- Ba3Au4 [Immm]: r2SCAN meta-GGA interband ε2 (3 eV) 5.7, interband ε2 (5 eV) 4.9